First-principles data

## Rh in place of one Co atom in the top plane of the Co/Si-terminated CoSi2(110) surface
rev-vdW-DF2 results
signed vertical distance of Rh above the clean slab's top atoms: 0.15 Å
distance of Rh from the ideal lattice position: 0.15 Å
closest rhodium–silicon contact distance: 2.41 Å
QTAIM charge of Rh: -1.14 e
maximum host-atom displacement: 0.15 Å

## single substitutional Rh impurity in the surface plane of Nb(110)
rev-vdW-DF2 results
signed vertical distance of Rh above the clean slab's top atoms: -0.19 Å
distance of Rh from the ideal lattice position: 0.19 Å
closest rhodium–niobium contact distance: 2.62 Å
QTAIM charge of Rh: -1.18 e
maximum host-atom displacement: 0.04 Å

## Rh in place of one Nb atom 1.2 Å below the Si-terminated NbSi2(10-12) surface
rev-vdW-DF2 results
signed vertical distance of Rh above the clean slab's top atoms: -1.44 Å
distance of Rh from the ideal lattice position: 0.27 Å
closest rhodium–silicon contact distance: 2.44 Å
closest rhodium–niobium contact distance: 3.00 Å
QTAIM charge of Rh: -0.81 e
maximum host-atom displacement: 0.14 Å